First-principles data

Q: What does RPBE on rescaled r²SCAN geometries give for the Mg-B pair (Mg on Cu's site and interstitial B) in cubic copper (space group Fm-3m) (supercell with 108 lattice sites) (remark: not checked against measurements; the lone B has another site of nearly the same energy)?
A: The binding energy of the lowest-energy configuration found (positive = attractive) is 0.164 eV.